Calculated properties

compound	space group	functional	remark	ΔE (vs. P6̄m2 phase) [meV per atom]
HfSe	P6₃/mmc	SCAN	doubtful: it includes the strain energy of another functional's geometry	121.7
ZrSe	P63mc	rev-vdW-DF2	-	575.1
CaY3	P4/mmm	PET-OMat-S (machine-learned potential)	-	25.54
HfS (hafnium monosulfide)	P6₃mc	DFT-LDA	-	610.0